Computed values

At the transition-state theory on rev-vdW-DF2//r²SCAN+rVV10 level, Mo(CO)6 adsorbed on a full inhibitor layer of acetic acid (bound by AcOH + NH2* → C2H3O2* + NH3; 4.3 per nm²), less one molecule per cell, on amorphous Si3N4 with 4.3 NH2 and 4.3 NH per nm² (1.16 nm² cell) (remark: not checked against measurements; one patch of a glass that a learned potential made; the slab has a lower form; with estimated vibrations) shows a decadic logarithm of the molecular desorption rate constant in s⁻¹ at 150 °C of 12.3.

At the transition-state theory on HSE06-D3(BJ)//r²SCAN+rVV10 level, trichloro(cyclopentadienyl)hafnium adsorbed on H-passivated Si(100)-2×1 with each dimer atom bonded to one H (slab cell with a surface area of 1.18 nm²) (remark: not checked against measurements) shows a decadic logarithm of the molecular desorption rate constant in s⁻¹ at 150 °C of 10.8, a decadic logarithm of the molecular desorption rate constant in s⁻¹ at 250 °C of 12.1 and a decadic logarithm of the molecular desorption rate constant in s⁻¹ at 350 °C of 13.0.

According to transition-state theory on rev-vdW-DF2//r²SCAN+rVV10, bis(ethylbenzene)molybdenum adsorbed on a full inhibitor layer of acetic acid (bound by AcOH → C2H3O2* + ½ H2; 7.4 per nm²) on bare W(110) surface (slab cell with a surface area of 1.48 nm²) (remark: not checked against measurements; with estimated vibrations) has a decadic logarithm of the molecular desorption rate constant in s⁻¹ at 150 °C of 12.3.

According to transition-state theory on rev-vdW-DF2//r²SCAN+rVV10, HfCl4 adsorbed on a full inhibitor layer of butylamine (bound by BuNH2 → C4H10N* + ½ H2; 6.1 per nm²), less one molecule per cell, on bare Cu(111) surface (slab cell with a surface area of 1.48 nm²) (remark: not checked against measurements; the adsorbed precursor has a lower state, perhaps behind a barrier; with estimated vibrations) has a decadic logarithm of the molecular desorption rate constant in s⁻¹ at 150 °C of 12.7.

According to transition-state theory on ωB97M-V//r²SCAN+rVV10, H2 adsorbed on a full inhibitor layer of acetylacetone (enol) (bound by Hacac + OH* → C5H7O2* + H2O; 3.3 per nm²) on amorphous HfO<sub>2</sub> surface bearing 6.7 OH groups per nm² (slab cell with a surface area of 1.19 nm²) (remark: r2SCAN+rVV10 missed its lab check on layers' densities and losses; one patch of a glass that a learned potential made) has a decadic logarithm of the molecular desorption rate constant in s⁻¹ at 150 °C of 12.7, a decadic logarithm of the molecular desorption rate constant in s⁻¹ at 250 °C of 12.9, a decadic logarithm of the molecular desorption rate constant in s⁻¹ at 350 °C of 13.1 and a decadic logarithm of the molecular desorption rate constant in s⁻¹ at 450 °C of 13.1.

According to transition-state theory on optB88-vdW//r²SCAN+rVV10, bis(ethylcyclopentadienyl)ruthenium adsorbed on a full inhibitor layer of (diethylamino)trimethylsilane (bound by SiMe3(NEt2) + H* → SiC3H9* + C4H11N; 2.8 per nm²) on amorphous SiO<sub>2</sub> surface bearing 4.1 OH groups per nm² (slab cell with a surface area of 1.45 nm²) (remark: not checked against measurements; one patch of a glass that a learned potential made; the slab has a lower form; with estimated vibrations) has a decadic logarithm of the molecular desorption rate constant in s⁻¹ at 150 °C of 9.3, a decadic logarithm of the molecular desorption rate constant in s⁻¹ at 250 °C of 11.0 and a decadic logarithm of the molecular desorption rate constant in s⁻¹ at 350 °C of 12.2.

According to transition-state theory on rev-vdW-DF2//r²SCAN+rVV10, bis(cyclopentadienyl)ruthenium adsorbed on a full inhibitor layer of butanethiol (bound by BuSH → C4H9S* + ½ H2; 5.7 per nm²), less one molecule per cell, on bare Ru(0001) surface (slab cell with a surface area of 1.57 nm²) (remark: not checked against measurements; with estimated vibrations) has a decadic logarithm of the molecular desorption rate constant in s⁻¹ at 150 °C of 12.5.

At the transition-state theory on ωB97M-V//r²SCAN+rVV10 level, bis(tert-butylimido)bis(dimethylamido)molybdenum adsorbed on a full inhibitor layer of bis(dimethylamino)dimethylsilane (bound by SiMe2(NMe2)2 + H* → SiC4H12N* + C2H7N; 1.8 per nm²) on amorphous Al2O3 with 7.2 OH per nm² (1.11 nm² cell) (remark: not checked against measurements; crowded by its periodic images; one patch of a glass that a learned potential made; the slab has a lower form; with estimated vibrations) shows a decadic logarithm of the molecular desorption rate constant in s⁻¹ at 150 °C of 11.2 and a decadic logarithm of the molecular desorption rate constant in s⁻¹ at 250 °C of 12.9.

According to transition-state theory on optB88-vdW//r²SCAN+rVV10, tricarbonyl(2,3-dimethylbutadiene)ruthenium adsorbed on a full inhibitor layer of aniline (bound by aniline → C6H6N* + ½ H2; 4.5 per nm²), less one molecule per cell, on pristine TiN(100) (slab cell with a surface area of 1.78 nm²) (remark: not checked against measurements; with estimated vibrations) has a decadic logarithm of the molecular desorption rate constant in s⁻¹ at 150 °C of 11.5.

According to transition-state theory on optB88-vdW//r²SCAN+rVV10, tetrakis(dimethylamido)hafnium adsorbed on a full inhibitor layer of acetic acid (bound by AcOH + OH* → C2H3O2* + H2O; 4.5 per nm²), less one molecule per cell, on hydroxylated m-ZrO<sub>2</sub>(-111) surface (4.5 bridging OH/nm²) (slab cell with a surface area of 1.33 nm²) (remark: not checked against measurements; with estimated vibrations) has a decadic logarithm of the molecular desorption rate constant in s⁻¹ at 150 °C of 11.5.